Calculated properties

[r2SCAN] tetragonal Ta3Ge (I-4): u_rms,∥c(Ta, 298 K) = 0.064 angstrom, square root of the mean-square displacement (MSD) of Ta along an axis normal to c at 298 K = 0.063 angstrom, u_rms,∥c(Ge, 298 K) = 0.065 angstrom, square root of the mean-square displacement (MSD) of Ge along an axis normal to c at 298 K = 0.068 angstrom
[r2SCAN] horváthite-(Y) (NaYCO3F2): total (electronic + ionic) dielectric constant = 7.2
[r²SCAN + spin-orbit coupling] BaZnV2O7 (P21/c), holes (remark: The holes are so heavy that they may hop rather than move in bands, which the calculation assumes): peak relaxation-time-normalized power factor at 300 K = 6.8 ×10¹⁰ W/(m K² s), peak relaxation-time-normalized power factor at 600 K = 8.0 ×10¹⁰ W/(m K² s), peak relaxation-time-normalized power factor at 900 K = 8.7 ×10¹⁰ W/(m K² s)
[r²SCAN + spin-orbit coupling] orthorhombic RhTiAs (Pnma), electrons (remark: The undoped crystal's own electrons and holes change the coefficient by 10 μV/K or more up to 10²⁰ per cm³ at 300 K, up to 10²¹ at 600 K and up to 10²¹ at 900 K, and the second set's often at heavier doping and lower temperature too. Those values, of which some even have their sign reversed, hang on the overlap, and on giving electrons and holes the same relaxation time. r2SCAN can close a real gap. HSE06 gives these bands no gap): thermopower S with 1e+18 carriers/cm³ at 300 K = 25 uV/K, thermopower S with 1e+19 carriers/cm³ at 300 K = 23 uV/K, thermopower S with 1e+20 carriers/cm³ at 300 K = 6 uV/K, thermopower S with 1e+21 carriers/cm³ at 300 K = -28 uV/K
[r2SCAN] orthorhombic RhAg2F5 (Cmcm): electronic contribution to the dielectric constant = 3.51, n = 1.87, optical birefringence = 0.208, below-bandgap Fresnel reflectance = 0.092, electronic polarizability volume = 13.9 Å³ per formula unit, maximum polar-mode LO frequency ωLO = 565 cm⁻¹
[r2SCAN] alpha-cristobalite germania (P41212), at 600 K: frequency ω at which the normalized cumulative κL reaches 50% = 59 cm⁻¹, frequency ω at which the normalized cumulative κL reaches 90% = 194 cm⁻¹
[r2SCAN] trigonal BaSiTeO6 (P312): 11 component of the elastic stiffness tensor in Voigt notation = 262 GPa, 12 component of the elastic stiffness tensor in Voigt notation = 104 GPa, 13 component of the elastic stiffness tensor in Voigt notation = 55.7 GPa, 33 component of the elastic stiffness tensor in Voigt notation = 152 GPa, 44 component of the elastic stiffness tensor in Voigt notation = 40.7 GPa, 15 component of the elastic stiffness tensor in Voigt notation = -20.3 GPa
[HSE06 + spin-orbit coupling] monoclinic Pt2TeSe3 (C2/m): undoped conductivity σ divided by scattering time τ at 300 K = 0.011 ×10¹⁸ per Ω m s, undoped conductivity σ divided by scattering time τ at 600 K = 0.52 ×10¹⁸ per Ω m s, undoped conductivity σ divided by scattering time τ at 900 K = 2.4 ×10¹⁸ per Ω m s
[r²SCAN + spin-orbit coupling] hexagonal PbCuEr (P63mc) (remark: The undoped crystal's own electrons and holes change the coefficient by 10 μV/K or more up to 10²⁰ per cm³ at 300 K, up to 10²¹ at 600 K and up to 10²¹ at 900 K, and the second set's often at heavier doping and lower temperature too. Those values, of which some even have their sign reversed, hang on the overlap, and on giving electrons and holes the same relaxation time. r2SCAN can close a real gap. In the DFT code and without spin-orbit coupling, HSE06 gives these bands no gap): ni at 300 K = 4.6e+20 cm⁻³, ni at 600 K = 4.8e+20 cm⁻³, ni at 900 K = 5.4e+20 cm⁻³
[r²SCAN+U] monoclinic MnCa5O6 (C2/m), at 300 K: frequency ω at which the normalized cumulative κL reaches 50% = 100 cm⁻¹, frequency ω at which the normalized cumulative κL reaches 90% = 319 cm⁻¹
[r2SCAN] GaVO4 (C2/m), at 300 K: cubic force at classical thermal amplitudes (% of harmonic) = 13, percent of heat-carrying phonon scattering due to four-phonon processes = 11, Wigner coherence term as a percentage of total κL = 13
[r2SCAN] K2Hf2O5 (Pnna): highest phonon frequency ω_max = 787 cm⁻¹, frequency of the uppermost LO branch as q → 0 = 773 cm⁻¹, ⟨ωph⟩ = 296 cm⁻¹, Debye temp. (from avg. phonon frequency) = 568 K, widest phononic band gap = 0 cm⁻¹, zero-point vibrational energy (ZPVE) = 55.0 meV/atom
[r²SCAN+rVV10] rock-salt RbBr (Fm-3m): highest phonon frequency ω_max = 130 cm⁻¹, frequency of the uppermost LO branch as q → 0 = 130 cm⁻¹, ⟨ωph⟩ = 74 cm⁻¹, Debye temp. (from avg. phonon frequency) = 142 K, widest phononic band gap = 0 cm⁻¹, zero-point vibrational energy (ZPVE) = 13.7 meV/atom [expt.: zone-centre LO phonon = 127 cm⁻¹ (infrared reflectivity oscillator fit), Debye temperature = 136.3 K (NaCl structure, 0 K, from elastic constants, low-temperature limit)]
[r2SCAN] Ca2GeSiN4 (I-4): largest linear electro-optic coefficient = 3.39 pm/V, max. electro-optic FOM (n³r) = 37.7 pm/V, largest electro-optic n³r normalised to the permittivity along the field = 2.14 pm/V
[HSE06 + spin-orbit coupling] monoclinic CaSnAs2O8 (C2/m), electrons: thermopower S with 1e+18 carriers/cm³ at 300 K = -393 uV/K, thermopower S with 1e+19 carriers/cm³ at 300 K = -203 uV/K, thermopower S with 1e+20 carriers/cm³ at 300 K = -64 uV/K
[r2SCAN] orthorhombic LiSi2N3 (Cmc21), at 600 K: median phonon MFP for thermal transport = 51 nm, median group velocity of heat-carrying phonons = 5.8 km/s, median phonon scattering time for heat-carrying modes = 7.8 ps